DFT results

gas-phase oxidative addition MoCp2 + SiH4 → MoH(SiH3)Cp2; ωB97M-V//ωB97X-D3(BJ) (remark: this method missed its lab check on transition metals' reaction enthalpies); reaction Gibbs free energy (T = 400 °C, p = 1 bar): -21.7 kJ/mol